ScPO4 in I-4, (100) surface, 8.6 Å film; PBE; surface energy 0.85 J/m^2
SrCu2N2 in P2/m, (110) surface, 7.5 Å film; r2SCAN; surface energy 0.34 J/m^2
beta-cobalt monoaluminide(110) slab, 10.0 Å thick; PET-OMat-S (machine-learned potential); surface energy 2.09 J/m^2
Li2RuSb2(010) slab in Cmcm, 7.0 Å thick; PBEsol; surface energy 0.18 J/m^2
Ni2Si2Y(100) slab in I4/mmm, 7.8 Å thick; r2SCAN (remark: doubtful: it includes the strain energy of another functional's geometry); surface energy 1.93 J/m^2
HfZrO4 (hafnium zirconate) in Pc, (010)-oriented surface, 10.1 Å thick; PBEsol; surface energy 1.89 J/m^2
L10 titanium monoaluminide(110) slab, 10.0 Å thick; EAM (force field); surface energy 1.18 J/m^2
rhombohedral germanium(II) telluride(11-20) slab, 12.7 Å thick; WC (remark: doubtful: it includes the strain energy of another functional's geometry); surface energy 0.37 J/m^2
GeSi3TiV(100) slab in C2, 8.3 Å thick; WC (remark: doubtful: it includes the strain energy of another functional's geometry); surface energy 2.01 J/m^2
PtPdSi2 in Pmn21, (100) surface, 5.3 Å film; PBE (remark: doubtful: it includes the strain energy of another functional's geometry); surface energy 1.55 J/m^2
LaLuO3 (lanthanum lutetium oxide) in P3m1, (11-20)-oriented surface, 7.5 Å thick; PBEsol; surface energy 1.12 J/m^2
Hg2PBr in R3m, (11-20) surface, 4.3 Å film; PBE; surface energy 0.02 J/m^2
B20 manganese silicide(001) slab in P213, 4.5 Å thick; PBE; surface energy 2.01 J/m^2
LiNbO3-type lithium metatantalate(11-20) slab, 5.2 Å thick; PBE; surface energy 0.92 J/m^2
Au3CuSn4 in C2/m, (100) surface, 16.2 Å film; PW91 (remark: doubtful: it includes the strain energy of another functional's geometry); surface energy 0.91 J/m^2
AlCoCu(110) slab in F-43m, 5.9 Å thick; PBEsol (remark: doubtful: it includes the strain energy of another functional's geometry); surface energy 1.72 J/m^2